Calculated properties

DFT (PBEsol) run on monoclinic (P21/c) HfO2 with La on 6.25% of the cation sites and compensating vacancies on 1.56% of the O sites, clamped to the polar phase's (001) plane at 0% biaxial strain, in its own lowest orientation, one quasi-random Hf30La2O63 cell (remark: not checked against measurements) finished: average low-frequency dielectric constant at constant strain = 19.0, static ε_zz at fixed strain, z along the film normal, the long axis along z and the twofold axis normal to z = 16.2, mean optical dielectric constant = 4.97, minimum principal value of the static relative permittivity tensor at fixed strain = 15.9, intermediate principal clamped static permittivity ε^S = 20.3, largest principal low-frequency dielectric constant, clamped (fixed strain) = 20.8
DFT (PBEsol) run on tetragonal Hf₀.₅Zr₀.₅O₂:Mg,Nb (P42/nmc, 6.25% Mg and 12.5% Nb relative to all cations), stress-free, one quasi-random Hf13Zr13Nb4Mg2O64 cell (remark: the same calculation in r2SCAN+rVV10 missed its lab check; the tetragonal cell is distorted, and is tetragonal only on average) finished: average low-frequency dielectric constant at constant strain = 44.7, minimum principal value of the static relative permittivity tensor at fixed strain = 20.5, intermediate principal clamped static permittivity ε^S = 49.0, largest principal low-frequency dielectric constant, clamped (fixed strain) = 64.7
DFT (PBEsol) run on P42/nmc polymorph of ZrO₂ with an overall cation-site Al occupancy of 6.25%, a compensating O-site vacancy fraction of 1.56% and the dopants ordered to fill contiguous cation planes one at a time, perpendicular to the polar polymorph's c axis, stress-free, Zr30Al2O63 cell (remark: the same calculation in r2SCAN+rVV10 missed its lab check) finished: average low-frequency dielectric constant at constant strain = 43.9, minimum principal value of the static relative permittivity tensor at fixed strain = 21.1, intermediate principal clamped static permittivity ε^S = 51.1, largest principal low-frequency dielectric constant, clamped (fixed strain) = 59.6
DFT (PBEsol) run on (Zn, Sb) co-doped anatase TiO₂ (1 Zn_Ti + 2 Sb_Ti in 16 f.u.), lowest arrangement found, stress-free, space group C2, the ideal anatase cell's axes a ≤ b, single domain at 0 K and fixed strain (remark: the same calculation in r2SCAN+rVV10 missed its lab check) finished: Tr(ε_static)/3 = 41.7, ε_a(0) = 50.5, static dielectric tensor component ε_bb = 50.5, static relative permittivity along the c axis = 24.2
hybrid DFT (HSE06) run on polar o-Hf₀.₂₅Zr₀.₇₅O₂ with 6.25% of the cations replaced by Ca and 3.12% of the O sites left vacant as compensation, stress-free, one quasi-random Zr23Hf7Ca2O62 cell finished: average low-frequency dielectric constant at constant strain = 23.8, ε_aa(0) at fixed strain, a being the long axis = 20.6, static dielectric constant along b at fixed strain = 24.3, static relative permittivity ε_r along the polar c-axis at constant strain = 26.4
DFT-LDA run on polar orthorhombic (Pca21) ZrO2 with Eu on 6.25% of the cation sites and compensating vacancies on 1.56% of the O sites, stress-free, one quasi-random Zr30Eu2O63 cell finished: average low-frequency dielectric constant at constant strain = 29.4, ε_aa(0) at fixed strain, a being the long axis = 21.4, static dielectric constant along b at fixed strain = 27.6, static relative permittivity ε_r along the polar c-axis at constant strain = 39.3
DFT (PBEsol) run on B1 CaO with 8 substitutional Ba on the Ca sublattice per 16-formula-unit supercell, one quasi-random cell, stress-free, space group P1, pseudocubic axes a ≤ b ≤ c, single domain at 0 K and fixed strain (remark: the same calculation in r2SCAN+rVV10 missed its lab check) finished: Tr(ε_static)/3 = 27.0, ε_a(0) = 27.1, static dielectric tensor component ε_bb = 32.9, static relative permittivity along the c axis = 21.0
r²SCAN+rVV10 run on C-doped monoclinic Hf₀.₅Zr₀.₅O₂ (P21/c) with C on 1.56% of anion sites and charge-compensating vacancies on 1.56% of O sites, stress-free, one quasi-random Hf16Zr16CO62 cell finished: average low-frequency dielectric constant at constant strain = 18.4, minimum principal value of the static relative permittivity tensor at fixed strain = 15.6, intermediate principal clamped static permittivity ε^S = 19.3, largest principal low-frequency dielectric constant, clamped (fixed strain) = 20.4
hybrid DFT (HSE06) run on polar orthorhombic (Pca21) HfO2 with La on 3.12% of the cation sites and V on 3.12% of the cation sites, stress-free, one quasi-random Hf30LaVO64 cell finished: average low-frequency dielectric constant at constant strain = 24.0, ε_aa(0) at fixed strain, a being the long axis = 20.0, static dielectric constant along b at fixed strain = 26.8, static relative permittivity ε_r along the polar c-axis at constant strain = 25.3
DFT (PBEsol) run on P21/c ZrO₂ co-doped with 3.12% V on the cation sublattice and 1.56% N on the anion sublattice, stress-free, one quasi-random Zr31VO63N cell finished: average low-frequency dielectric constant at constant strain = 21.2, minimum principal value of the static relative permittivity tensor at fixed strain = 17.7, intermediate principal clamped static permittivity ε^S = 22.5, largest principal low-frequency dielectric constant, clamped (fixed strain) = 23.4
r²SCAN+rVV10 run on La,H-codoped t-Hf₀.₅Zr₀.₅O₂ (P42/nmc) with 6.25% La on the cation sublattice and 3.12% H on the anion sublattice, stress-free, one quasi-random Hf15Zr15La2O62H2 cell (remark: this method missed its lab check; linear only in small fields) finished: average low-frequency dielectric constant at constant strain = 69.9, minimum principal value of the static relative permittivity tensor at fixed strain = 20.9, intermediate principal clamped static permittivity ε^S = 65.4, largest principal low-frequency dielectric constant, clamped (fixed strain) = 123.5
DFT (PBEsol) run on KTaO₃ in its perovskite form, (110) film at -2% biaxial strain, space group Amm2, pseudocubic axes a ≤ b, single domain at 0 K and fixed strain (remark: the same calculation in r2SCAN+rVV10 missed its lab check; a very soft mode makes the permittivity uncertain normal to the film; functionals disagree on whether it's polar; the cell is polar, so this may be a frozen ferroelectric's response; the soft mode is very sensitive to the pseudopotentials) finished: Tr(ε_static)/3 = 620, static dielectric constant perpendicular to the film = 1460, ε_a(0) = 900, static dielectric tensor component ε_bb = 900, static relative permittivity along the c axis = 51.9
r²SCAN+rVV10 with PBEsol's Born charges and ε∞ run on anatase TiO2 with 3 P for Ti and 1 Li for Ti in 16 formula units, lowest arrangement found, stress-free, space group P1, the ideal anatase cell's axes a ≤ b, single domain at 0 K and fixed strain (remark: this method missed its lab check) finished: Tr(ε_static)/3 = 28.2, ε_a(0) = 31.7, static dielectric tensor component ε_bb = 33.8, static relative permittivity along the c axis = 19.2
DFT-LDA run on Pca2₁ HfO₂ with Ba on 6.25% and Nb on 12.5% of the cation sites, stress-free, one quasi-random Hf26Nb4Ba2O64 cell finished: average low-frequency dielectric constant at constant strain = 24.4, ε_aa(0) at fixed strain, a being the long axis = 22.3, static dielectric constant along b at fixed strain = 26.9, static relative permittivity ε_r along the polar c-axis at constant strain = 23.9
r²SCAN+rVV10 run on tetragonal Hf₀.₅Zr₀.₅O₂:Y,P (P42/nmc, 3.12% Y and 3.12% P relative to all cations), stress-free, one quasi-random Hf15Zr15YPO64 cell (remark: this method missed its lab check; linear only in small fields; functionals disagree widely) finished: average low-frequency dielectric constant at constant strain = 47.7, minimum principal value of the static relative permittivity tensor at fixed strain = 22.2, intermediate principal clamped static permittivity ε^S = 53.2, largest principal low-frequency dielectric constant, clamped (fixed strain) = 67.8
DFT (PBEsol) run on tetragonal HfO₂:La,V (P42/nmc, 9.38% La and 9.38% V relative to all cations), stress-free, one quasi-random Hf26La3V3O64 cell (remark: the same calculation in r2SCAN+rVV10 missed its lab check; the tetragonal cell is distorted, and is tetragonal only on average) finished: average low-frequency dielectric constant at constant strain = 36.7, minimum principal value of the static relative permittivity tensor at fixed strain = 25.1, intermediate principal clamped static permittivity ε^S = 39.2, largest principal low-frequency dielectric constant, clamped (fixed strain) = 45.7
DFT (PBEsol) run on B1 SrO with 2 substitutional Ba on the Sr sublattice per 16-formula-unit supercell, one quasi-random cell, stress-free, space group Fmmm, pseudocubic axes a ≤ b ≤ c, single domain at 0 K and fixed strain (remark: the same calculation in r2SCAN+rVV10 missed its lab check) finished: Tr(ε_static)/3 = 24.0, ε_a(0) = 23.8, static dielectric tensor component ε_bb = 23.8, static relative permittivity along the c axis = 24.3
DFT (PBEsol) run on Hf₀.₅Zr₀.₅O₂ in the monoclinic P21/c phase with cation-site fractions of 6.25% Al and 3.12% Ti and a compensating O-site vacancy fraction of 1.56%, stress-free, one quasi-random Zr15Hf14Al2TiO63 cell finished: average low-frequency dielectric constant at constant strain = 19.9, minimum principal value of the static relative permittivity tensor at fixed strain = 16.3, intermediate principal clamped static permittivity ε^S = 20.3, largest principal low-frequency dielectric constant, clamped (fixed strain) = 23.1
DFT (PBEsol) run on tetragonal ZrO₂:Si,Ti (P42/nmc, 3.12% Si and 3.12% Ti relative to all cations), stress-free, one quasi-random Zr30SiTiO64 cell (remark: the same calculation in r2SCAN+rVV10 missed its lab check) finished: average low-frequency dielectric constant at constant strain = 48.0, minimum principal value of the static relative permittivity tensor at fixed strain = 21.1, intermediate principal clamped static permittivity ε^S = 55.3, largest principal low-frequency dielectric constant, clamped (fixed strain) = 67.5
r²SCAN+rVV10 with PBEsol's Born charges and ε∞ run on anatase TiO₂ supercell of 16 formula units with 1 Ti replaced by Sc and 1 Li added interstitially, lowest arrangement found, stress-free, space group Pmm2, the ideal anatase cell's axes a ≤ b, single domain at 0 K and fixed strain (remark: this method missed its lab check; the cell is polar, so this may be a frozen ferroelectric's response) finished: Tr(ε_static)/3 = 62.0, ε_a(0) = 84.4, static dielectric tensor component ε_bb = 75.2, static relative permittivity along the c axis = 26.3
r²SCAN+rVV10 with PBEsol's Born charges and ε∞ run on B1-MgO/B1-ZnO (001) superlattice, 3 and 1 cation planes in turn, stress-free, space group P4/mmm, pseudocubic axes a ≤ b, single domain at 0 K and fixed strain (remark: not checked against measurements; r2SCAN+rVV10 misses the rise in permittivity seen in real (Be,Mg)O films) finished: Tr(ε_static)/3 = 11.8, out-of-plane static dielectric constant = 11.5, ε_a(0) = 11.9, static dielectric tensor component ε_bb = 11.9, static relative permittivity along the c axis = 11.5
DFT (PBEsol) run on rock-salt MgO with 2 Ti for Mg and 4 Li for Mg in 16 formula units, lowest arrangement found, stress-free, space group C2/m, pseudocubic axes a ≤ b ≤ c, single domain at 0 K and fixed strain (remark: the same calculation in r2SCAN+rVV10 missed its lab check; r2SCAN+rVV10 misses the rise in permittivity seen in real (Be,Mg)O films) finished: Tr(ε_static)/3 = 15.7, ε_a(0) = 15.3, static dielectric tensor component ε_bb = 15.3, static relative permittivity along the c axis = 16.5
DFT (r2SCAN) run on polar o-HfO₂ with 6.25% of the cations replaced by Nd and 1.56% of the O sites left vacant as compensation, (001) film at 0% biaxial strain, one quasi-random Hf30Nd2O63 cell (remark: not checked against measurements) finished: average low-frequency dielectric constant at constant strain = 22.3, out-of-plane static relative permittivity of the film, strain-clamped = 23.4, mean optical dielectric constant = 4.67, ε_aa(0) at fixed strain, a being the long axis = 19.8, static dielectric constant along b at fixed strain = 23.8, static relative permittivity ε_r along the polar c-axis at constant strain = 23.4
r²SCAN+rVV10 with PBEsol's Born charges and ε∞ run on (In, Sb) co-doped anatase TiO₂ (1 In_Ti + 1 Sb_Ti in 16 f.u.), lowest arrangement found, stress-free, space group P1, the ideal anatase cell's axes a ≤ b, single domain at 0 K and fixed strain (remark: this method missed its lab check; functionals disagree on whether it's polar; the cell is polar, so this may be a frozen ferroelectric's response) finished: Tr(ε_static)/3 = 53.6, ε_a(0) = 80.7, static dielectric tensor component ε_bb = 55.3, static relative permittivity along the c axis = 24.9